GGA-PBEsol predicts that the (11-20) face of FeCo2Ni4 (R3m) (4.9-Å-thick slab) has a work function Φ of 4.5 eV.
r²SCAN predicts that the (11-20) face of Ir2Co5 (R-3m) (6.5-Å-thick slab) has a work function Φ of 4.6 eV.
HSE06 predicts that a (10-10) film of YNb2B6 (approximately 14 Å in thickness, {11-20}-oriented in the parent hexagonal frame, chromium in place of the outermost niobium) (remark: doubtful) has a work function Φ of 5.5 eV.
HSE06 predicts that the (001) face of ScZnIn2 (Cmcm) (9.9-Å-thick slab) has a work function Φ of 3.9 eV.
GGA-PBEsol predicts that the (100) face of Ni7Al (I4/mmm) (3.5-Å-thick slab) has a work function Φ of 5.0 eV.
r²SCAN gives the (100) surface of Ca2Au2Al (C2/c) (14.8 Å film) a work function Φ of 2.7 eV.
r2SCAN+SOC predicts that the (100) face of HfZrCN (I-4m2) (11.5-Å-thick slab) (remark: doubtful) has a work function Φ of 2.7 eV.
SCAN+rVV10 predicts that the (110) face of NiCuAl2 (P4/mmm) (4.1-Å-thick slab) has a work function Φ of 4.9 eV.
vdW-DF2 predicts that a (100) film of Ta4Mo (slab thickness ca. 11 Å, Miller indices {210} in the underlying cubic lattice, Ni substitution at the outermost Ta positions) has a work function Φ of 4.7 eV.
LDA predicts that a sheet of Zr3NbSe8 (R-3m) (2 layers thick) has a work function Φ of 5.4 eV.
r²SCAN predicts that the (001) face of MnAlSi (P4/nmm) (11.4-Å-thick slab) (remark: doubtful) has a work function Φ of 4.8 eV.
vdW-DF2 predicts that a sheet of ScGeBiTe4 (R3m) (2 layers thick) (remark: doubtful) has a work function Φ of 5.9 eV.
GGA-PBEsol gives a (110) film of La2AuCu (about 8 Å thick (on the ordered crystal's own axes), with Ag for the outermost Au) a work function Φ of 3.0 eV.
r²SCAN gives a (100) film of Ca2Ni2Ge (slab thickness of about 9 Å, indexed in the ordered cell, Ca atoms nearest the surface replaced with Ba) a work function Φ of 2.0 eV.
GGA-PBEsol gives the (110) surface of Zr2AgIn (P4/mmm) (6.6 Å film) a work function Φ of 3.9 eV.
optB88-vdW predicts that the (100) face of YIrPtSi2 (P4/nmm) (4.1-Å-thick slab) has a work function Φ of 4.6 eV.
LDA gives a (100) film of TaSiP (slab thickness of about 8 Å, indexed in the ordered cell, Ta atoms nearest the surface replaced with Nb) a work function Φ of 4.8 eV.
EV93 predicts that the (11-20) face of Zr2GaC MAX phase (8.2-Å-thick slab) has a work function Φ of 2.5 eV.
optB88-vdW gives a (110) film of HfPtNiIn (≈9 Å thick, In → Ga substitution at the outermost In sites) a work function Φ of 4.4 eV.
HSE06 gives the (10-10) surface of Mg3VRh4 (R-3m) (3.7 Å film) a work function Φ of 3.9 eV.
v2-sregTM gives the (110) surface of MnP-type ZrTe (Pnma) (6.7 Å film) (remark: doubtful: the cells may differ in a second way, such as a distortion that only some of them made, so their differences needn't come from the stated change) a work function Φ of 3.8 eV.
GGA-PBEsol gives the (001) face of trimanganese silicide (Mn3Si) (Pmmn) (12.7-Å-thick slab) (remark: doubtful) a work function Φ of 4.7 eV.
HSE06 predicts that the (101) surface of FeNi5 (P4/mmm) (11.9 Å film) has a work function Φ of 4.1 eV.
HSE06 predicts that the (110) surface of FeCo4Ge (C2/m) (12.6 Å film) (remark: doubtful) has a work function Φ of 4.2 eV.